We ran a collision-limit estimate on CCSD(T)//PBE0-D3(BJ) on the gas-phase reaction NbF3 → NbF2 + F (remark: not checked against measurements; a ground state's spin is unsure) and found that its log10 of an upper bound on the high-pressure rate constant in s⁻¹ (200 °C) is -43.9, its log10 of an upper bound on the high-pressure rate constant in s⁻¹ (300 °C) is -33.4 and its log10 of an upper bound on the high-pressure rate constant in s⁻¹ (400 °C) is -26.0.
When the gas-phase reaction TeH → Te + H is calculated with a collision-limit estimate on CCSD(T)//PBE0-D3(BJ) (remark: not checked against measurements; spin-orbit coupling is treated only roughly), the log10 of an upper bound on the high-pressure rate constant in s⁻¹ (200 °C) is -15.0, the log10 of an upper bound on the high-pressure rate constant in s⁻¹ (300 °C) is -9.8 and the log10 of an upper bound on the high-pressure rate constant in s⁻¹ (400 °C) is -6.1.
When the gas-phase reaction W(NtBu)2Cl2 → W(NtBu)2Cl + Cl is calculated with a collision-limit estimate on r2SCAN-D4//PBE0-D3(BJ) (remark: not checked against measurements), the log10 of an upper bound on the high-pressure rate constant in s⁻¹ (200 °C) is -31.6, the log10 of an upper bound on the high-pressure rate constant in s⁻¹ (300 °C) is -23.0 and the log10 of an upper bound on the high-pressure rate constant in s⁻¹ (400 °C) is -16.9.
When the gas-phase reaction RuCpI(CO)2 → RuCpI(CO) + CO is calculated with a collision-limit estimate on CCSD(T)//PBE0-D3(BJ) (remark: not checked against measurements), the log10 of an upper bound on the high-pressure rate constant in s⁻¹ (200 °C) is 0.4, the log10 of an upper bound on the high-pressure rate constant in s⁻¹ (300 °C) is 3.5 and the log10 of an upper bound on the high-pressure rate constant in s⁻¹ (400 °C) is 5.7.
When the gas-phase reaction CuF2 → CuF + F is calculated with a collision-limit estimate on CCSD(T)//PBE0-D3(BJ) (remark: not checked against measurements; a large T1 diagnostic), the log10 of an upper bound on the high-pressure rate constant in s⁻¹ (200 °C) is -24.2, the log10 of an upper bound on the high-pressure rate constant in s⁻¹ (300 °C) is -17.1 and the log10 of an upper bound on the high-pressure rate constant in s⁻¹ (400 °C) is -12.1.
When the gas-phase reaction SiH3(OEt) → SiH3 + OEt is calculated with a collision-limit estimate on r2SCAN-D4//PBE0-D3(BJ) (remark: not checked against measurements), the log10 of an upper bound on the high-pressure rate constant in s⁻¹ (200 °C) is -27.7, the log10 of an upper bound on the high-pressure rate constant in s⁻¹ (300 °C) is -19.5 and the log10 of an upper bound on the high-pressure rate constant in s⁻¹ (400 °C) is -13.8.
When the gas-phase reaction CuCp(C2Me2) → CuCp + butyne (C2Me2: 2-butyne, butyne: 2-butyne) is calculated with a collision-limit estimate on ωB97M(2)//PBE0-D3(BJ) (remark: not checked against measurements), the log10 of an upper bound on the high-pressure rate constant in s⁻¹ (200 °C) is -3.8, the log10 of an upper bound on the high-pressure rate constant in s⁻¹ (300 °C) is -0.2 and the log10 of an upper bound on the high-pressure rate constant in s⁻¹ (400 °C) is 2.4.
We ran a collision-limit estimate on PBE0-D3(BJ) on the gas-phase reaction WCl5(PH3) → WCl5 + PH3 (remark: not checked against measurements; spin-orbit coupling is treated only roughly) and found that its log10 of an upper bound on the high-pressure rate constant in s⁻¹ (200 °C) is 8.9, its log10 of an upper bound on the high-pressure rate constant in s⁻¹ (300 °C) is 10.3 and its log10 of an upper bound on the high-pressure rate constant in s⁻¹ (400 °C) is 11.2.
When the gas-phase reaction W(CO)5(PEt3) → W(CO)5 + PEt3 is calculated with a collision-limit estimate on ωB97M(2)//PBE0-D3(BJ) (remark: not checked against measurements), the log10 of an upper bound on the high-pressure rate constant in s⁻¹ (200 °C) is -7.1, the log10 of an upper bound on the high-pressure rate constant in s⁻¹ (300 °C) is -2.4 and the log10 of an upper bound on the high-pressure rate constant in s⁻¹ (400 °C) is 0.9.
We ran a collision-limit estimate on CCSD(T)//PBE0-D3(BJ) on the gas-phase reaction InHI2 → InI2 + H (remark: not checked against measurements) and found that its log10 of an upper bound on the high-pressure rate constant in s⁻¹ (200 °C) is -12.8, its log10 of an upper bound on the high-pressure rate constant in s⁻¹ (300 °C) is -7.7 and its log10 of an upper bound on the high-pressure rate constant in s⁻¹ (400 °C) is -4.1.
We ran a collision-limit estimate on ωB97M-V//PBE0-D3(BJ) on the gas-phase reaction InBr3(SMe2) → InBr3 + Me2S (remark: not checked against measurements) and found that its log10 of an upper bound on the high-pressure rate constant in s⁻¹ (200 °C) is 6.6, its log10 of an upper bound on the high-pressure rate constant in s⁻¹ (300 °C) is 8.6 and its log10 of an upper bound on the high-pressure rate constant in s⁻¹ (400 °C) is 10.0.
We ran a collision-limit estimate on CCSD(T)//PBE0-D3(BJ) on the gas-phase reaction SiMe3(CH2tBu) → SiMe3 + CH2tBu (remark: not checked against measurements) and found that its log10 of an upper bound on the high-pressure rate constant in s⁻¹ (200 °C) is -20.2, its log10 of an upper bound on the high-pressure rate constant in s⁻¹ (300 °C) is -13.1 and its log10 of an upper bound on the high-pressure rate constant in s⁻¹ (400 °C) is -8.2.
When the gas-phase reaction CuBr2 → CuBr + Br is calculated with a collision-limit estimate on PBE0-D3(BJ) (remark: not checked against measurements), the log10 of an upper bound on the high-pressure rate constant in s⁻¹ (200 °C) is -8.2, the log10 of an upper bound on the high-pressure rate constant in s⁻¹ (300 °C) is -3.9 and the log10 of an upper bound on the high-pressure rate constant in s⁻¹ (400 °C) is -1.0.
When the gas-phase reaction AlMeCl2(NHMe2) → AlMeCl2 + HNMe2 is calculated with a collision-limit estimate on CCSD(T)//PBE0-D3(BJ) (remark: not checked against measurements), the log10 of an upper bound on the high-pressure rate constant in s⁻¹ (200 °C) is 1.3, the log10 of an upper bound on the high-pressure rate constant in s⁻¹ (300 °C) is 4.3 and the log10 of an upper bound on the high-pressure rate constant in s⁻¹ (400 °C) is 6.4.
We ran a collision-limit estimate on ωB97M(2)//PBE0-D3(BJ) on the gas-phase reaction LiMe → Li + Me (remark: not checked against measurements) and found that its log10 of an upper bound on the high-pressure rate constant in s⁻¹ (200 °C) is -6.2, its log10 of an upper bound on the high-pressure rate constant in s⁻¹ (300 °C) is -2.4 and its log10 of an upper bound on the high-pressure rate constant in s⁻¹ (400 °C) is 0.3.
We ran a collision-limit estimate on r2SCAN-D4//PBE0-D3(BJ) on the gas-phase reaction ZrCp(OiPr)3 → ZrCp(OiPr)2 + OiPr (remark: not checked against measurements) and found that its log10 of an upper bound on the high-pressure rate constant in s⁻¹ (200 °C) is -27.5, its log10 of an upper bound on the high-pressure rate constant in s⁻¹ (300 °C) is -19.2 and its log10 of an upper bound on the high-pressure rate constant in s⁻¹ (400 °C) is -13.3.
When the gas-phase reaction [MoOF4]2 → 2 MoOF4 is calculated with a collision-limit estimate on ωB97M-V//PBE0-D3(BJ) (remark: not checked against measurements; at the collision or kT/h limit), the log10 of an upper bound on the high-pressure rate constant in s⁻¹ (300 °C) is 13.1 and the log10 of an upper bound on the high-pressure rate constant in s⁻¹ (400 °C) is 13.1.
When the gas-phase reaction HfF4(py) → HfF4 + pyridine (py: pyridine) is calculated with a collision-limit estimate on PBE0-D3(BJ) (remark: not checked against measurements), the log10 of an upper bound on the high-pressure rate constant in s⁻¹ (200 °C) is 6.2, the log10 of an upper bound on the high-pressure rate constant in s⁻¹ (300 °C) is 8.2 and the log10 of an upper bound on the high-pressure rate constant in s⁻¹ (400 °C) is 9.6.
We ran a collision-limit estimate on PBE0-D3(BJ) on the gas-phase reaction TeH(SH) → TeH + SH (remark: not checked against measurements; spin-orbit coupling is treated only roughly) and found that its log10 of an upper bound on the high-pressure rate constant in s⁻¹ (200 °C) is -7.6, its log10 of an upper bound on the high-pressure rate constant in s⁻¹ (300 °C) is -3.5 and its log10 of an upper bound on the high-pressure rate constant in s⁻¹ (400 °C) is -0.6.
When the gas-phase reaction Fe(dmamp)3 → Fe(dmamp)2 + dmamp (dmamp: 1-dimethylamino-2-methyl-2-propoxo) is calculated with a collision-limit estimate on PBE0-D3(BJ) (remark: not checked against measurements; a ground state's spin is unsure), the log10 of an upper bound on the high-pressure rate constant in s⁻¹ (200 °C) is -5.2, the log10 of an upper bound on the high-pressure rate constant in s⁻¹ (300 °C) is -0.4 and the log10 of an upper bound on the high-pressure rate constant in s⁻¹ (400 °C) is 2.9.
When the gas-phase reaction TeCl(NMe2) → TeCl + NMe2 is calculated with a collision-limit estimate on CCSD(T)//PBE0-D3(BJ) (remark: not checked against measurements; spin-orbit coupling is treated only roughly), the log10 of an upper bound on the high-pressure rate constant in s⁻¹ (200 °C) is -3.5, the log10 of an upper bound on the high-pressure rate constant in s⁻¹ (300 °C) is 0.3 and the log10 of an upper bound on the high-pressure rate constant in s⁻¹ (400 °C) is 3.0.
We ran a collision-limit estimate on ωB97M(2)//PBE0-D3(BJ) on the gas-phase reaction TiMe4 → TiMe3 + Me (remark: not checked against measurements) and found that its log10 of an upper bound on the high-pressure rate constant in s⁻¹ (200 °C) is -10.5, its log10 of an upper bound on the high-pressure rate constant in s⁻¹ (300 °C) is -5.4 and its log10 of an upper bound on the high-pressure rate constant in s⁻¹ (400 °C) is -1.9.
When the gas-phase reaction Zr(NEtMe)(OMe)3 → Zr(NEtMe)(OMe)2 + OMe is calculated with a collision-limit estimate on ωB97M(2)//PBE0-D3(BJ) (remark: not checked against measurements), the log10 of an upper bound on the high-pressure rate constant in s⁻¹ (200 °C) is -32.4, the log10 of an upper bound on the high-pressure rate constant in s⁻¹ (300 °C) is -23.3 and the log10 of an upper bound on the high-pressure rate constant in s⁻¹ (400 °C) is -16.9.
We ran a collision-limit estimate on CCSD(T)//PBE0-D3(BJ) on the gas-phase reaction AlMe2Cl(NCMe) → AlMe2Cl + MeCN (NCMe: acetonitrile) (remark: not checked against measurements) and found that its log10 of an upper bound on the high-pressure rate constant in s⁻¹ (200 °C) is 8.5, its log10 of an upper bound on the high-pressure rate constant in s⁻¹ (300 °C) is 10.1 and its log10 of an upper bound on the high-pressure rate constant in s⁻¹ (400 °C) is 11.1.
We ran a collision-limit estimate on CCSD(T)//PBE0-D3(BJ) on the gas-phase reaction GeMe3 → GeMe2 + Me (remark: not checked against measurements; a structure keeps a stray imaginary mode) and found that its log10 of an upper bound on the high-pressure rate constant in s⁻¹ (200 °C) is -4.1, its log10 of an upper bound on the high-pressure rate constant in s⁻¹ (300 °C) is -0.3 and its log10 of an upper bound on the high-pressure rate constant in s⁻¹ (400 °C) is 2.3.
We ran a collision-limit estimate on ωB97M-V//PBE0-D3(BJ) on the gas-phase reaction [Y(NEtMe)3]2 → 2 Y(NEtMe)3 (remark: not checked against measurements) and found that its log10 of an upper bound on the high-pressure rate constant in s⁻¹ (200 °C) is -7.7, its log10 of an upper bound on the high-pressure rate constant in s⁻¹ (300 °C) is -2.9 and its log10 of an upper bound on the high-pressure rate constant in s⁻¹ (400 °C) is 0.5.
We ran a collision-limit estimate on PBE0-D3(BJ) on the gas-phase reaction Ti(NEtMe)(OMe)3 → Ti(OMe)3 + NEtMe (remark: not checked against measurements) and found that its log10 of an upper bound on the high-pressure rate constant in s⁻¹ (200 °C) is -9.2, its log10 of an upper bound on the high-pressure rate constant in s⁻¹ (300 °C) is -3.9 and its log10 of an upper bound on the high-pressure rate constant in s⁻¹ (400 °C) is -0.1.
We ran a collision-limit estimate on r2SCAN-D4//PBE0-D3(BJ) on the gas-phase reaction Si(CF3)(OMe)3 → Si(CF3)(OMe)2 + OMe (remark: not checked against measurements) and found that its log10 of an upper bound on the high-pressure rate constant in s⁻¹ (200 °C) is -32.7, its log10 of an upper bound on the high-pressure rate constant in s⁻¹ (300 °C) is -23.5 and its log10 of an upper bound on the high-pressure rate constant in s⁻¹ (400 °C) is -17.1.
When the gas-phase reaction Hf(NMe2)2 → Hf(NMe2) + NMe2 is calculated with a collision-limit estimate on r2SCAN-D4//PBE0-D3(BJ) (remark: not checked against measurements), the log10 of an upper bound on the high-pressure rate constant in s⁻¹ (200 °C) is -22.1, the log10 of an upper bound on the high-pressure rate constant in s⁻¹ (300 °C) is -14.9 and the log10 of an upper bound on the high-pressure rate constant in s⁻¹ (400 °C) is -9.8.
When the gas-phase reaction BMeCl2 → BCl2 + Me is calculated with a collision-limit estimate on r2SCAN-D4//PBE0-D3(BJ) (remark: not checked against measurements), the log10 of an upper bound on the high-pressure rate constant in s⁻¹ (200 °C) is -26.9, the log10 of an upper bound on the high-pressure rate constant in s⁻¹ (300 °C) is -19.0 and the log10 of an upper bound on the high-pressure rate constant in s⁻¹ (400 °C) is -13.4.
When the gas-phase reaction SnMe2F2 → SnMe2F + F is calculated with a collision-limit estimate on ωB97M-V//PBE0-D3(BJ) (remark: not checked against measurements), the log10 of an upper bound on the high-pressure rate constant in s⁻¹ (200 °C) is -38.4, the log10 of an upper bound on the high-pressure rate constant in s⁻¹ (300 °C) is -28.7 and the log10 of an upper bound on the high-pressure rate constant in s⁻¹ (400 °C) is -21.8.
We ran a collision-limit estimate on ωB97M(2)//PBE0-D3(BJ) on the gas-phase reaction SnMe3(iPr) → SnMe3 + iPr (remark: not checked against measurements) and found that its log10 of an upper bound on the high-pressure rate constant in s⁻¹ (200 °C) is -9.9, its log10 of an upper bound on the high-pressure rate constant in s⁻¹ (300 °C) is -4.7 and its log10 of an upper bound on the high-pressure rate constant in s⁻¹ (400 °C) is -1.1.